First-principles data

crystal	space group	case	method	remark	result
interstitial Mo atom in low-density a-SiO2	-	for q = 0, averaged over cells with only the lowest-energy site of each counted	HSE06 on r2SCAN geometries	not checked against measurements; the glass is a bond-switching model	solution energy with a gas-phase Mo atom as reference -0.64 eV
(01-12) GaF3 with one additional GaF3 unit	-	reaction Ga* + 3 F* + 3 SiI4(g) → GaI3(g) + 3 SiFI3(g) at the added Ga atom (originally bonded to 6 F), simulation cell with a 2.01 nm² cross-section parallel to the surface	ωB97M-V//r2SCAN+rVV10	r2SCAN+rVV10 missed its lab check on which materials etch	overall reaction energy per atom removed -0.64 eV
amorphous In-Ga oxide (In:Ga = 1:2)	-	O atom (bonded to 2 In and 2 Ga at 1.90 to 2.28 Å), defect-free, quenched sample 6	LAK on r2SCAN geometries	such values missed their lab check; a learned potential made the glass; the sign means little, as η is near 1	oxygen-17 quadrupolar coupling C_Q -1.72 MHz
the reaction HCl* → Cl* + H* on Si-terminated TaSi2(10-12) precovered with 5.9 Si per nm²	-	1.53 nm² cell	harmonic transition-state theory on optB88-vdW//rev-vdW-DF2	the same calculation in rev-vdW-DF2 missed its lab check on clean surfaces' barriers; the search may have missed a lower arrangement of the layer	log10(k_f/s⁻¹) at 200 °C 10.7; log10(k_f/s⁻¹) at 300 °C 10.8; log10(k_f/s⁻¹) at 400 °C 10.9; lg(k_rev/s⁻¹) at 300 °C, site-normalised, unit coverages 2.0; log10 of the reactive sticking coefficient at 300 °C -0.6
dissociation of adsorbed AlH(CH3)2 into adsorbed AlH(CH3) and CH3 on the Al-terminated Al3Ti(110) surface precovered with 17.1 aluminum atoms per nm²	-	1.4 nm² of surface per periodic cell	r2SCAN+rVV10//rev-vdW-DF2	the same calculation in rev-vdW-DF2 missed its lab check on clean surfaces' barriers; the barrier may be too high, as the path starts above the reactants' lowest state; the clean surface's value is doubtful	transition-state energy relative to that on the clean surface, both referenced to the gas phase 0.72 eV
one CO2 molecule on suspended single-layer hexagonal BN containing an 16-atom vacancy of four rings fused as in pyrene, with 10 edge atoms each passivated by a single H	-	transition state for passage through the defect, whose two faces differ after relaxation, one taken as the upper	r2SCAN+rVV10	-	height of its centre of mass above the sheet's mid-plane -1.02 Å; lateral distance of the center of mass from the defect center 0.67 Å; acute angle of the molecular axis to the layer normal 36 degrees; net molecular charge (Bader) -0.01 e; closest O(molecule)···H(sheet) contact 2.40 Å; maximum C–O bond distance in the guest molecule 1.170 Å
4H-silicon carbide	-	sulfur dopant on a carbon site neighboring an interstitial fluorine atom, 4H polytype, charge 0, spin 1/2, on the hexagonal site of C, about Cs symmetry, nucleus: Si with 3 C at 1.84 to 1.85 Å and 1 S at 2.16 Å, with the most spin	PBEsol on HSE06 geometries	probably depends on the cell's size; a mean over unlike nuclei or directions	∫(ρ↑ − ρ↓) dV over the atom's Voronoi cell 0.136 electrons
HfZrO4	Pc	Al on Hf's site next to Ti on Hf's site, an ordered alloy, in its lowest form at each charge	DD-r2SCAN	not checked against measurements	min eig(P_ij), elastic dipole tensor, q = -1, E_F − E_VBM = 0 (positive for expansion) -13.8 eV; middle principal elastic dipole moment at charge -1, Fermi level at VBM (sign convention: positive expands the crystal) -10.2 eV; most positive principal value of the elastic dipole tensor for charge state -1, Fermi level pinned at the VBM (positive for an expansive defect) 2.2 eV
amorphous In-Zn oxide (In:Zn = 1:2)	-	O atom (neighbours Zn at 2.02 Å (which has 4 O), In at 2.14 Å (6 O), In at 2.18 Å (6 O)), defect-free, quenched sample 5, 1 eV broadening, energy scale calibrated to ZnO's measured peak	r2SCAN with a full core hole	not checked against measurements; a learned potential made the glass	O K-edge absorption cross section at the 1st of 4 peaks 1.00 Mb; O K-edge XANES peak height (absolute cross section, 2nd of 4 peaks) 0.59 Mb; O K-edge absorption cross section at the 3rd of 4 peaks 0.56 Mb; σ_abs at the 4th of 4 O K-edge maxima 0.41 Mb
H_i near the a-La2O3/a-SiO2 interface	-	1.6 Å from interface 1 in a-La2O3, coordinated by 1 La and 1 O in the +1 charge state and by 3 La in the -1 charge state	HISS	one site in one model; one charge is only metastable; the H stays a proton, with its electrons on the stack's own atoms; its depth differs with its charge; the same calculation in HSE06 missed its lab check	(+1/0) charge transition level above the a-La2O3 VBM 5.48 eV
wurtzite AlN co-doped with Zn (8.33% of cation sites) and Zr (8.33% of cation sites)	-	Al40Zn4Zr4N48 SQS (one configuration), (0001) film strained biaxially by -3%, homogeneous +P to -P or reverse switching through the layered hexagonal structure	LDA	not checked against measurements	polarization reversal barrier 566.1 meV per formula unit; E_reversed − E_initial (dopants fixed in place) 4.9 meV per formula unit; half the switched polarization along c 143.2 μC/cm²
silicon carbodiimide nitride	Aea2, #41	rhodium dopant on a silicon site	r2SCAN with HSE06 band edges	less sure for a partly filled d or f shell; a charge may not be stable; the carriers may be the host's own; the host's gap may be too narrow	(1+/2+) double donor level above the valence band 0.04 eV; (1+/2+) double donor level below the conduction band 5.73 eV
B3 aluminum arsenide	-	interstitial phosphorus atom, 1E20 defects/cc, defect charge -1, free-carrier scattering off	PBEsol (partly with r2SCAN force constants) + T-matrix and Boltzmann transport	the same calculation in r2SCAN missed its lab check on dopants that give free carriers; the defect's scattering is probably a little low; from a small supercell, whose images affect the defect strongly	lattice thermal conductivity (T = 300 K, boundary mean free path Λ_b = 20 nm) 5.51 W m-1 K-1; lattice thermal conductivity (T = 300 K, boundary mean free path Λ_b = 100 nm) 10.2 W m-1 K-1; lattice thermal conductivity (T = 300 K, boundary mean free path Λ_b = 1000 nm) 16.4 W m-1 K-1
SiHCl3 on pristine hexagonal wurtzite ZnO(10-10)	-	coverage 0.75 × 10¹⁴ cm⁻², molecular state	r2SCAN+rVV10	at best metastable, as a reacted form is lower in r2SCAN+rVV10	shortest Cl(adsorbate)-Zn(surface) bond length 2.32 Å; shortest Si(adsorbate)-O(surface) bond length 1.65 Å; shortest H(adsorbate)-Zn(surface) bond length 1.65 Å; largest-magnitude change in Si-Cl bond length on adsorption (signed) 0.332 Å; largest-magnitude change in Si-H bond length on adsorption (signed) 0.222 Å
a-SiO2 functionalized with OH at 4.1 groups/nm²	-	Br atom (in Br2Sn; bonded to Sn; one of 2 alike) of the adsorbed product of the step O-H* + O-SnBr3* → (O)2SnBr2* + HBr (earlier: SnBr4 binds at O-H and loses Br as HBr), adsorption density 0.69 nm⁻²	PBEsol ΔSCF on r2SCAN+rVV10 geometries	not checked against measurements; one small patch, and a learned potential made the glass; the surface is metastable, as it has a lower form; the product may have lower forms	Br 3d5/2 binding energy minus that of Br bonded to Sn in gaseous SnBr4 -0.02 eV
corundum (alumina)	-	gallium dopant on an aluminum site neighboring an yttrium dopant on an aluminum site, ground-state structure at each charge state q	DD-r2SCAN	not checked against measurements	(2-/0) transition level above the valence band 8.77 eV; pressure coefficient of ε(0/-2) − E_V 43 meV/GPa; pressure coefficient of the (0/-2) transition level relative to the conduction band, as depth below the CBM 8 meV/GPa